copper gold tungsten telluride CuAuWTe4 (I222, No. 23), temperature: 600, bands: hse06, doping: 19 by Boltzmann transport with scattering in proportion to the density of states (r2SCAN's bands fitted to HSE06's, with spin-orbit coupling) → n-type Seebeck coefficient S (10¹⁹ cm⁻³, 600 K, DOS-proportional scattering) -435 μV/K, Seebeck coefficient at 600 K and a hole concentration of 10¹⁹ cm⁻³ (scattering rate proportional to the DOS) 366 μV/K
MgGeP2 (P-4m2) by r²SCAN → bulk modulus K 71 GPa
rubidium rhenium oxide Rb4Re2O9 (P1, No. 1) by r²SCAN → magnetic moment 0.00 μB per atom
LaC6O (P-3m1, No. 164) by r²SCAN → calculated VBM–CBM gap 0.00 eV
BONH2 (Cc) by HSE → calculated VBM–CBM gap 7.75 eV
Cu2HgSnTe4 (I-42m), temperature: 300, bands: hse06, doping: 20 by Boltzmann transport in two models of scattering (r2SCAN's bands fitted to HSE06's, with spin-orbit coupling) → two-signed thermopower at 300 K -150 μV/K
Zr3Nb4In (P4/mmm) by r2SCAN+rVV10 → density 7.84 g/cc, cohesive energy 6.05 eV per atom, DOS at the Fermi level 1.099 per eV per atom
Ti2Ta8O (C2/m), (001) surface by r²SCAN → specific surface energy 1.57 J/m^2
rubidium oxide Rb4O (P2/c, No. 13) by r²SCAN → electron-phonon resistivity at 300 K along the direction of highest conductivity 13.03 μΩ-cm
BaCaAl8 (P4/mmm), spin-orbit: if heavy by r²SCAN → α²F-weighted log-average phonon energy from r2SCAN, including any correction for SOC 15.3 meV, defect-free London length λ_L calculated with r2SCAN, including the spin-orbit correction if any 59 nm, intrinsic coherence length ξ_0 (r²SCAN, SOC-corrected where applicable) 5292 nm, electron–phonon coupling constant times mean square phonon energy (r2SCAN, including any spin–orbit correction) 175 meV²
bismuth gallium oxide BiGaO3 (R3c, No. 161) by GGA-PBEsol → calculated VBM–CBM gap 3.04 eV
B4 MgS by r2SCAN, of the electrons alone, at long wavelengths → birefringence 0.023, index of refraction (n) 1.938; vs experiment: MgS (Fm-3m): refractive index 2.268 (at 589 nm, 298 K)
ruthenium rhodium silicide Ru3RhSi4 (Im-3m, No. 229) by r²SCAN → bulk modulus K 269 GPa
DySb (Fm-3m) by r2SCAN+rVV10 → heat of formation -1.39 eV per atom
TaSn2 (P6222) by r²SCAN → density 11.27 g/cc, ΔE vs. competing phases 169 meV/atom, cohesive energy 4.69 eV per atom, DOS at the Fermi level 0.57 per eV per atom
TiTaIrPtGe2 (Pmm2, No. 25) by Slack's formula on r2SCAN's elastic constants → phonon thermal conductivity at T = 300 K (Slack model) 8.9 W m-1 K-1
thallium yttrium sulfide TlYS2 (R-3m, No. 166), carriers: holes by a thermal average over PBEsol's bands (fitted to HSE06's) → hole conductivity effective mass (HSE06 bands) 0.355 m0
(1 1 0)-oriented Y3Ni2B2N3 surface (I4/mmm, No. 139), non-spin-polarized by r²SCAN → specific surface energy 1.53 J/m^2
intermetallic Sc3Ta3Au4 (P4/mmm, No. 123) by GGA-PBEsol → cell volume per atom 18.3 A^3/atom
CaNiCo2O6 (P-31m) by r2SCAN+rVV10 → heat of formation -1.72 eV per atom
copper palladium oxide Cu3PdO4 (Cmmm, No. 65) by HSE → absolute Raman efficiency of the dominant line above 50 cm⁻¹ at the HSE06 level 69.2 10⁻⁹ per cm and steradian, total Raman scattering efficiency above 50 cm⁻¹ (HSE06, LO modes excluded) 169.7 10⁻⁹ per cm and steradian, fraction of the total integrated Raman intensity in the strongest peak (HSE06) 41 %, HSE06 maximum zone-center phonon frequency without the non-analytical term correction 683 cm^-1
Ti2TaNbO8 (P1), double counting: following, bands: r2scan, kelvin: 600, wavelength: 633 by r2SCAN+DMFT at 600 K with no U on the anions, paramagnetic, at long wavelengths → DMFT refractive index n in the long-wavelength limit 2.55
magnesium nitride Mg3N2 (Pbcn, No. 60) by DD-r2SCANH → calculated VBM–CBM gap 3.24 eV; vs experiment: Mg3N2 (anti-bixbyite, Ia-3): band gap 2.8 eV
magnesium aluminum sulfide MgAl2S4 (Fd-3m, No. 227) by r2SCAN+rVV10 → density 2.62 g/cc, ΔE vs. competing phases 17 meV/atom, cohesive energy 4.48 eV per atom
LaGd2AcCu2TiO10 (P2_1, No. 4) by r2SCAN+U → heat of formation -3.05 eV per atom
HfMoTe2SeS (P-3m1) by rev-vdW-DF2 → density 7.24 g/cc, ΔE vs. competing phases 13 meV/atom, DOS at the Fermi level 0.09 per eV per atom
KNaLiP7 (Pbca), temperature: 300 by Boltzmann equation in PET-MAD, on a structure that the potential relaxed and DFT didn't → mean ratio of phonon linewidth to phonon frequency at 300 K from the Boltzmann equation with MLIP force constants 8.30 %
titanium tin oxide Ti2Sn3O10 (Cmm2, No. 35), (1 1 0) face by r²SCAN → specific surface energy 1.23 J/m^2
manganese cobalt rhodium silicide MnCoRhSi (F-43m, No. 216) by phonons alone in PBEsol, with the spins held in order, at 300 K → electron-phonon resistivity ρ_e-ph at T = 300 K 13.11 μΩ-cm, phonon-limited electron MFP at 300 K 11.4 nm
Si2BP (I-42d, No. 122) by full matrix elements in PBEsol, on HSE06's bands → mobility of electrons from a full-matrix-element calculation 1000 cm2/V·s
RuBe3 (Pmma) by r²SCAN → shear modulus 151 GPa, Young's modulus 357 GPa
rubidium strontium fluoride Rb6SrF8 (Fm-3m, No. 225) by a learned potential, quasi-harmonic to first order, on a structure that the potential relaxed and DFT didn't → MLIP-predicted CLTE at T = 300 K, averaged over the three axes 27.9 ppm/K, Grüneisen parameter γ at 300 K (MLIP) 1.34, thermal pressure coefficient at 300 K from a machine-learning potential 2.25 MPa/K, axial thermal expansivity along a at T = 300 K using a machine-learned force field 27.9 ppm/K, b-axis CTE at 300 K (ML potential) 27.9 ppm/K, axial thermal expansivity (1/c)(dc/dT) at 300 K from an ML potential 27.9 ppm/K